First-principles data

Crystal	Space group	Case	Theory	Remark	Result	experimental value
H₄MnO₂BrCl	Cm	[010] axis strained by +1.5%, remaining dimensions unchanged	GGA-PBE	-	largest atomic spin magnetic moment 4.129 μ_B	-
Au	Fm-3m	+1.6% biaxial strain in the (001) plane, other dimensions held	GGA-PBEsol	-	average DOS within approximately ±0.2 eV of the Fermi level 0.290 states/eV per atom; average band velocity magnitude at EF 13.20 10⁵ m/s; energy relative to the unstrained structure 8.698 meV/atom; average in-plane normal stress (+ tensile, − compressive) 4.987 GPa	-
cubic TiBaO₃	Pm3̄m	uniaxial [001] strain of +1.5%	GGA-PBE	-	calculated minimum direct band gap 1.817 eV	unstrained TiBaO3 (Pm-3m): band gap = 3.41 eV (thermal gap from high-temperature equilibrium conductivity (above 600 C), conductivity minimum vs PO2)
ordered Hf₀.₅Zr₀.₅O₂	Pc	-2% equibiaxial strain in (100)	DFT-LDA	-	V/N 11 Å^3/atom	-
MoSSe	P-6m2	+1.6% biaxial strain in the (0001) plane, other dimensions held	GFN1-xTB (tight binding)	doubtful: it relaxed to a cell whose proportions differ from the given one's by over 8%	energy relative to the unstrained structure 5.116 meV/atom; average in-plane normal stress (+ tensile, − compressive) 2.606 GPa	-
Cd₇Sb	P4/mmm	using the Cd₇Ge cell parameters	r2SCAN meta-GGA	doubtful	average DOS within approximately ±0.2 eV of the Fermi level 0.387 states/eV per atom	-
MoTiNb₂O₈	Pmmm	-	GGA-PBEsol	-	V/N 11 Å^3/atom	-
β-SiC	-	-	DFT-LDA	-	calculated energy band gap 1.3 eV	band gap = 2.2 eV (β (cubic, diamond-type))